First-principles data

Crystal, Space group, System, Method, Remark, Formation energy [eV]
Zr3Si3N8, R3, "v_{N}^{0} center (next to 3 Si), 28-atom cell, chemical potentials of the pure elements", DFT-LDA, doubtful: it includes the strain energy of another functional's geometry, 5.15
ordered Zr0.5Ti0.5S2, P-3m1, "Zr_{i}^{0} center, biaxially strained by +1% in the (0001) plane, supercell of 24 atoms, pure-element chemical potentials", revTPSS, doubtful: it includes the strain energy of another functional's geometry, -2.66
Cd3S2Se, P3m1, "Cd_{i}^{0} center, 36-atom cell, chemical potentials of the pure elements", SevenNet-0+D3(BJ) (machine-learned potential), -, 1.09
HgZnSSe, P3m1, "v_{S}^{0} center (site 2 of 4), 48-atom cell, chemical potentials of the pure elements", DFT (PBE), doubtful, 1.10